DFT results

Sr<sub>2</sub>Mg<sub>3</sub>AsP<sub>7</sub> (No. 8); LDA; hole mass (harmonic mean over directions) 0.582 m_e
ZnIn<sub>4</sub>Sb<sub>4</sub>S (No. 160); HSE06 (remark: doubtful: the gap is so narrow that the bands may be inverted); hole mass (harmonic mean over directions) 0.070 m_e
RbK₂TlI₄ (P2/m, #10); vdW-DF-cx (remark: doubtful); hole mass (harmonic mean over directions) 2.012 m_e
calcium mercury zinc sulfide CaHg<sub>2</sub>Zn<sub>2</sub>S<sub>5</sub> (No. 160); PBEsol; hole mass (harmonic mean over directions) 0.306 m_e
magnesium silver chloride MgAgCl<sub>3</sub> (No. 148); r²SCAN (remark: doubtful); hole mass (harmonic mean over directions) 2.367 m_e
beryllium zinc mercury selenide Be<sub>2</sub>ZnHgSe<sub>4</sub> (No. 82); r²SCAN; hole mass (harmonic mean over directions) 0.330 m_e
Cs2NaAlBr6 (Fm-3m); r2SCAN+D3(BJ) (remark: doubtful); hole mass (harmonic mean over directions) 1.222 m_e
potassium indium ruthenium hydride KInRuH<sub>6</sub> (No. 149); PBEsol (remark: doubtful); hole mass (harmonic mean over directions) 1.489 m_e
lanthanum orthoantimonate (No. 15); PBEsol (remark: doubtful); hole mass (harmonic mean over directions) 2.958 m_e
rubidium lithium telluride RbLiTe (No. 129); r²SCAN (remark: doubtful); hole mass (harmonic mean over directions) 0.835 m_e
barium tetrafluorostannate (No. 38); r2SCAN+rVV10; hole mass (harmonic mean over directions) 1.867 m_e
yttrium copper sulfide YCuS<sub>2</sub> (No. 10); r²SCAN; hole mass (harmonic mean over directions) 0.564 m_e
SnGe<sub>3</sub>SeS<sub>2</sub>Te (No. 6); LDA; hole mass (harmonic mean over directions) 0.623 m_e
ordered Cd<sub>0.8</sub>Hg<sub>0.2</sub>S (No. 119); PBEsol; hole mass (harmonic mean over directions) 0.216 m_e; shear modulus (Hill average) 17.28 GPa; Young's modulus (Hill average) 47.38 GPa; elastic constant C11 90.55 GPa; elastic constant C12 38.55 GPa
Fr2PbCl4 (I4/mmm); r²SCAN; hole mass (harmonic mean over directions) 0.377 m_e
ZnIn<sub>3</sub>PTeSe<sub>3</sub> (No. 1); LDA; hole mass (harmonic mean over directions) 0.169 m_e
scandium silver selenide ScAgSe<sub>2</sub> (No. 113); PBEsol; hole mass (harmonic mean over directions) 0.403 m_e; shear modulus (Hill average) 31.37 GPa; Young's modulus (Hill average) 81.55 GPa; elastic constant C11 103.5 GPa; elastic constant C12 45.71 GPa
calcium aluminum telluride CaAl<sub>2</sub>Te<sub>4</sub> (No. 125); WC; hole mass (harmonic mean over directions) 0.451 m_e
strontium calcium zinc sulfide SrCaZnS<sub>3</sub> (No. 15); PBEsol; hole mass (harmonic mean over directions) 0.515 m_e
indium gallium aluminum phosphide InGa<sub>2</sub>Al<sub>2</sub>P<sub>5</sub> (No. 119); r²SCAN; hole mass (harmonic mean over directions) 0.300 m_e; shear modulus (Hill average) 49.55 GPa; Young's modulus (Hill average) 124.5 GPa; elastic constant C11 161.1 GPa; elastic constant C12 31.65 GPa
potassium thallium bromide KTl<sub>3</sub>Br<sub>4</sub> (No. 221); PBEsol; hole mass (harmonic mean over directions) 0.351 m_e; shear modulus (Hill average) 7.53 GPa; Young's modulus (Hill average) 20.04 GPa; highest zone-centre vibration of the computed cell 115.8 cm⁻¹; energy of mixing from KBr and TlBr in the Fm-3m structure -4.981 meV/atom; Poisson's ratio (Hill average) 0.331
strontium palladium hydride SrPdH<sub>2</sub> (No. 166); AM05; hole mass (harmonic mean over directions) 0.317 m_e
Mg2HgZnTe2S2 (Fmm2); PBEsol (remark: doubtful); hole mass (harmonic mean over directions) 0.274 m_e
ScSeCl (No. 216); vdW-DF-C09; hole mass (harmonic mean over directions) 0.543 m_e; elastic constant C11 173.5 GPa; elastic constant C12 22.26 GPa; elastic constant C44 -3.27 GPa